First-principles data

| formula | case | theory | remark | electromechanical coupling kt² [%] |
|---|---|---|---|---|
| Sc-doped wurtzite AlN with Sc on 33.3% of cation sites | (0001) epitaxial film, +3% biaxial strain, alloy modeled by one Al32Sc16N48 SQS | r²SCAN+rVV10 | this method missed its lab check; functionals disagree widely | 40.8 |
| Hf-doped wurtzite AlN with Hf on 6.25% of cation sites and charge-compensating vacancies on 2.08% of cation sites | (0001) epitaxial film, -1% biaxial strain, alloy modeled by one Al44Hf3N48 SQS | LDA | the same calculation in r2SCAN+rVV10 missed its lab check | 7.9 |
| Lu-doped wurtzite AlN with Lu on 16.7% of cation sites | σ = 0, single SQS configuration, Al40Lu8N48 | LDA | the same calculation in r2SCAN+rVV10 missed its lab check | 12.9 |
| wurtzite AlN co-doped with Ca (16.7% of cation sites) and Ti (16.7% of cation sites) | (0001) epitaxial film, 0% biaxial strain, alloy modeled by one Al32Ca8Ti8N48 SQS | r²SCAN+rVV10 | this method missed its lab check | 7.5 |
| wurtzite AlN co-doped with Li (12.5% of cation sites) and Ta (12.5% of cation sites) | σ = 0, single SQS configuration, Al36Li6Ta6N48 | r²SCAN+rVV10 | this method missed its lab check; the gap is narrow, which makes responses unsure | 10.4 |
| wurtzite AlN co-doped with Mg (16.7% of cation sites) and Ti (16.7% of cation sites) | (0001) epitaxial film, 0% biaxial strain, alloy modeled by one Al32Mg8Ti8N48 SQS | r²SCAN+rVV10 | this method missed its lab check | 11.9 |
| wurtzite Ga0.75Sc0.25N with Y on 4.17% of the cation sites | stress-free, one quasi-random Ga34Sc12Y2N48 cell | r²SCAN | not checked against measurements | 8.3 |
| Gd-doped wurtzite AlN with Gd on 16.7% of cation sites | (0001) epitaxial film, +1% biaxial strain, alloy modeled by one Al40Gd8N48 SQS | r²SCAN+rVV10 | this method missed its lab check | 9.6 |
| wurtzite GaN carrying Mg on the cation sublattice at 2.08% site occupancy and O on the anion sublattice at 2.08% site occupancy | σ = 0, single SQS configuration, Ga47MgN47O | r²SCAN | not checked against measurements | 1.5 |
| wurtzite Al0.75Sc0.25N co-doped with Mg (2.08% of cation sites) and Si (2.08% of cation sites) | σ = 0, single SQS configuration, Al34Sc12SiMgN48 | GGA-PBEsol | the same calculation in r2SCAN+rVV10 missed its lab check | 16.9 |
| B-doped wurtzite GaN with B on 16.7% of cation sites | (0001) epitaxial film, -1% biaxial strain, alloy modeled by one Ga40B8N48 SQS | r²SCAN+rVV10 | not checked against measurements; functionals disagree widely | 0.0 |
| wurtzite GaN co-doped with Zn (8.33% of cation sites) and Si (8.33% of cation sites) | (0001) epitaxial film, +2% biaxial strain, alloy modeled by one Ga40Zn4Si4N48 SQS | r²SCAN+rVV10 | not checked against measurements | 2.8 |